According to DFT-LDA, rock salt-type GaN:Li,P (12.5% Li, 12.5% P, relative to all cations) (zero stress, one Ga36Li6P6N48 special quasirandom structure (SQS)) (remark: the same calculation in r2SCAN+rVV10 missed its lab check) has an energy relative to the wurtzite phase of 546.1 meV per formula unit.
According to r2SCAN+rVV10, one H2O molecule in amorphous GeS2 network (at the saddle point of the hop through one cell's limiting aperture, centered 2.45 Å from the closest atom of the undeformed glass, nearest contact H–S 2.22 Å) (remark: a learned potential made the glass) has a harmonic wavenumber of the guest with the glass held still (7th highest mode) of 240 cm-1 and a harmonic wavenumber of the guest with the glass held still (8th highest mode) of 160 cm-1.
According to optB88-vdW//rev-vdW-DF2, adsorbed NH2 on Mo(321) with preadsorbed C6H6 at 1.2 per nm² (lateral cell area: 1.67 nm²) (remark: the same calculation in rev-vdW-DF2 missed its lab check on clean surfaces) has a formation energy (against NH3(g) and H2(g)) of -1.72 eV.
According to HSE06 on r2SCAN geometries, an O atom (bonded to 2 In and 2 Ga; 2.77 Å from the defect) at an O vacancy holding one H (charge +1; as H on metal; the missing O was bonded to 3 In; nearest metals In at 2.2 Å, In at 2.5 Å, In at 2.6 Å, In at 2.8 Å and Ga at 3.0 Å) in a-InGaO (In:Ga = 3:1) (remark: such values missed their lab check; a learned potential made the glass) has a quadrupole coupling C_Q of ¹⁷O of 3.44 MHz.
At the transition-state theory with Eckart tunneling on PBE0-D3(BJ)//ωB97X-D3(BJ) level, the gas-phase ligand exchange AlF3 + Si(CH3)3(N(CH3)2) → Al(N(CH3)2)F2 + SiF(CH3)3 (remark: not checked against measurements; overstated, as the saddle lies below the reactants; the pair may be trapped as a complex) shows a log10 of the rate constant in cm³ molecule⁻¹ s⁻¹ (100 °C, high-pressure limit) of -9.9, a log10 of the rate constant in cm³ molecule⁻¹ s⁻¹ (200 °C, high-pressure limit) of -11.0, a log10 of the rate constant in cm³ molecule⁻¹ s⁻¹ (300 °C, high-pressure limit) of -11.8 and a log10 of the rate constant in cm³ molecule⁻¹ s⁻¹ (400 °C, high-pressure limit) of -12.4.
At the PBEsol ΔSCF on r2SCAN+rVV10 geometries level, a C atom (in C5MoO5; bonded to O and Mo, and to Pt of the surface; one of 3 alike) of reacted Mo(CO)6 (split into C5MoO5 (on Pt) and CO (on Pt)) on bare Pt(111) (coverage 0.94 per nm²) (remark: its lab check passed, but had no case like this; other products may be lower) shows a core-level C 1s binding energy (from the Fermi level, calibrated to one measured line) of 285.40 eV.
At the B2GP-PLYP-D3(BJ)//ωB97X-D3(BJ) level, the gas-phase dissociative ionization e⁻ + Cu(acac)(py) → Cu(py) + acac⁺ (rearranged) + 2 e⁻ (acac: acetylacetonato, py: pyridine) (remark: not checked against measurements) shows a thermochemical threshold energy at 0 K of 12.64 eV.
At the RPBE level, As1 B1 in F-43m, #216 (compressive loading in the [111] direction, uniaxial stress state) shows a true compressive stress (at 0.8% compressive strain) of 2.50 GPa, a true compressive stress (at 2% compressive strain) of 6.42 GPa, a true compressive stress (at 4% compressive strain) of 13.4 GPa, a true compressive stress (at 6% compressive strain) of 20.8 GPa, a true compressive stress (at 8% compressive strain) of 28.7 GPa and a true compressive stress (at 10% compressive strain) of 36.9 GPa.
At the r2SCAN meta-GGA level, an In atom (bonded to 5 O at 2.02 to 2.20 Å) in melt-quenched amorphous InGaZnO4 (quench rate 3 K/ps) (quenched, defect-free, sample ID 6) (remark: such values missed their lab check, which had only other elements; a learned potential made the glass; the sign means little, as η is near 1) shows a quadrupole coupling C_Q of ¹¹⁵In of 85 MHz and a field-gradient asymmetry η of 0.90.
At the r2SCAN+rVV10 level, the band of the Hf-Cl stretch of Cl bonded to Hf (mixed with the antisymmetric Hf-O stretch of OH bonded to two Hf; Hf-O stretch of OH bonded to two Hf; 2 modes per cell) at the reacting site before the step O-H* + O-HfCl3* → (O)2HfCl2* + HCl (earlier: HfCl4 binds at O-H and loses Cl as HCl) on amorphous HfO2 with 6.7 OH/nm² (A_cell = 1.2 nm²) (remark: such values missed their lab check in r2SCAN+rVV10; one small patch, and a learned potential made the glass; less sure, as it couples to atoms that were held) shows a harmonic wavenumber of the band's lowest mode of 367 cm-1 and a harmonic wavenumber of the band's highest mode of 373 cm-1.
According to optB88-vdW//rev-vdW-DF2, the elementary step Ru(cyclo[CH2CHCHCHCHCH])(CO)3(ads) → Ru(CO)3(ads) + cyclo[CH2CHCHCHCHCH](ads) on the Ru(10-11) surface (remark: the same calculation in rev-vdW-DF2 missed its lab check; an adsorbate's ring lies on the surface, and has nearly left its metal; the barrier may be too low, as DFT didn't follow the whole path; the barrier may be far too high, as the path may not begin at the reactant's lowest pose) has an activation barrier from the adsorbed reactant of 0.44 eV.
At the DFT (PBEsol) level, Pd on the Ga site in Ga1 N1 (neutral defect with 3 unpaired electrons) shows an on-site force constant of Pd (softest direction) of 10.4 eV/Å², an on-site force constant of Pd (intermediate direction) of 10.4 eV/Å² and an on-site force constant of Pd (stiffest direction) of 11.0 eV/Å².
According to RPBE//r2SCAN+rVV10, the reaction Pd* + 2 Cl* + Hhfac(g) → Pd vacancy + PdCl(hfac)(g) + HCl(g) at a top Pd atom (originally bonded to 4 Cl) on α-PdCl2(110) (1.55 nm² cell) (remark: r2SCAN+rVV10 missed its lab check on which materials etch) has an overall reaction energy per atom removed of 2.14 eV.
According to one-shot HSE06 on r2SCAN+rVV10 orbitals and geometries, a freestanding (111)-oriented cubic fluorite CeO2 (Fm-3m) film 5 cation layers thick (surface loading of 3 NH3 for every 51 Å² of each face) (remark: not checked against measurements; some molecules are loosely bound and turn easily; sensitive to the arrangement of H; one-shot gaps come out too wide in this compound; the k-mesh can miss a band edge) has an electron affinity (from the bulk band edge, mean of both faces) of 1.33 eV.
According to LAK ΔSCF on r2SCAN geometries, a Zn atom (neighbours O at 1.91, 1.98, 2.02 and 2.10 Å; nearest metal In at 2.91 Å; 2.51 Å from the defect) at an O vacancy (charge +2; the missing O was bonded to 1 In and 3 Zn; nearest metals Zn at 2.5 Å, In at 2.8 Å, Zn at 2.9 Å, Zn at 3.0 Å and Zn at 3.1 Å) in a-InZnO (In:Zn = 1:2) (remark: not checked against measurements; a learned potential made the glass; without the cell's charged background, about 0.2 eV higher per unit of positive charge) has a core-level Zn 2p binding-energy shift (relative to its element's mean in the defect-free film) of 0.65 eV.
According to HISS, B on the Si site of a Si dangling bond with back bonds to two C and one N, near the interface of nitrided SiO2 on (11-20) 4H-SiC (0.7 Å on the 4H-SiC side of interface 1) (remark: one site in one model; one charge is only metastable; the same calculation in HSE06 missed its lab check) has a transition level above valence band of 4H-SiC (0/-1) of 3.89 eV and a transition level above valence band of 4H-SiC (-1/-2) of 4.37 eV.
According to HSE06 on r2SCAN geometries, an H atom (of a hydroxyl; nearest O at 0.968 and 2.17 Å; its O has Zn at 2.01 Å (which has 4 O), In at 2.17 Å (5 O)) at interstitial H (charge +1; as a hydroxyl; nearest metals Zn at 2.4 Å, In at 2.7 Å, In at 2.8 Å, In at 3.0 Å and In at 3.5 Å) in a-InZnO (In:Zn = 5:1) (remark: such values missed their lab check, which had only other elements; a learned potential made the glass) has a quadrupole coupling C_Q of ²H of 0.297 MHz and a field-gradient asymmetry η of 0.02.
According to r2SCAN ΔSCF on r2SCAN+rVV10 geometries, a Ni atom (in C3NiO3; bonded to 3 C, and to 3 Ir of the surface) of the adsorbed product of the step Ni(CO)4 → Ni(CO)3* + CO* on Ir(111) (clean surface) (surface coverage 0.98 nm⁻²) (remark: its lab check passed, but had no case like this; its calibration, in a metal, may not carry over; the product may have lower forms; less sure for a transition metal in a compound) has a core-level Ni 2p3/2 binding energy (from the Fermi level, calibrated to one measured line) of 852.94 eV.
At the HSE06 on r2SCAN geometries level, an O atom (bonded to 2 Ga and 1 Zn at 1.84 to 1.96 Å) in a-GaZnO (Ga:Zn = 1:1) (quenched, defect-free, sample ID 6) (remark: such values missed their lab check; a learned potential made the glass) shows a quadrupole coupling C_Q of ¹⁷O of 4.81 MHz.
At the r2SCAN+rVV10 level, one triplet O2 molecule in amorphous Y2O3 network (bottleneck of one cell, centre to nearest atom in the undisturbed glass: 1.6 Å, closest contact: O–O 2.18 Å, transition state) (remark: a learned potential made the glass; bonds of the glass change; the search can miss sites where the gas takes an electron or reacts; for the intact gas, which may also react with the glass; the gas reacts beyond the saddle; counted from a lower form of the glass; the gas is partly an ion, which semilocal DFT favours; some of the gas's spin passes to the glass; one of the path's saddles is unconfirmed, so the barrier may be too low; a lower path may be missing) shows a harmonic wavenumber of the guest with the glass held still (highest mode) of 1190 cm-1, a harmonic wavenumber of the guest with the glass held still (2nd highest mode) of 400 cm-1, a harmonic wavenumber of the guest with the glass held still (3rd highest mode) of 380 cm-1, a harmonic wavenumber of the guest with the glass held still (4th highest mode) of 300 cm-1 and a harmonic wavenumber of the guest with the glass held still (5th highest mode) of 280 cm-1.
At the ωB97M-V//ωB97X-D3(BJ) level, the gas-phase dissociative electron attachment e⁻ + Nb(SiMe3)Cl4 → Nb(SiMe3)Cl3⁻ + Cl (remark: not checked against measurements) shows a thermochemical threshold energy at 0 K of 0.91 eV.
According to HSE06 on r2SCAN geometries, an O atom (bonded to 2 In and 2 Zn; 2.79 Å from the defect) at an O vacancy (charge +2; the missing O was bonded to 2 Ga and 2 Zn; nearest metals Ga at 1.9 Å, Zn at 2.4 Å, Ga at 2.4 Å, Zn at 2.5 Å and Zn at 3.6 Å) in amorphous In-Ga-Zn oxide (In:Ga:Zn = 2:1:3) (remark: such values missed their lab check; a learned potential made the glass; includes a lasting rearrangement of the glass; the sign means little, as η is near 1) has a quadrupole coupling C_Q of ¹⁷O of 1.65 MHz.
At the HSE06 hybrid DFT level, near-interface oxygen vacancy in a-La2O3/a-SiO2 (z = 6.0 Å into a-SiO2 (z = 0 at interface 1), bonding neighbors: 2 Si) (remark: one site in one model; a metastable level; this method missed its lab check; includes rebonding) shows a vertical level above valence band of amorphous La2O3 (charge +2 to +1) of 3.83 eV, a relaxation energy after the vertical transition (charge +2 to +1) of 3.16 eV and a mass-weighted displacement ΔQ between the charge states (+2/+1) of 9.8 amu^½ Å.
At the HSE06 on r2SCAN geometries level, ZnTe (F-43m) with As on 6.25% of the Te sites (1.1×10²¹ cm⁻³) (periodic array of neutral dopants, at the undoped r2SCAN+rVV10 lattice, no spin-orbit coupling) (remark: this method missed its lab check) shows a rise of the absorption edge (undoped host with as many holes in rigid bands) of 0.465 eV, an optical effective mass (undoped host with as many holes in rigid bands) of 0.533 m_e and a unscreened plasma energy (undoped host with as many holes in rigid bands) of 1.70 eV.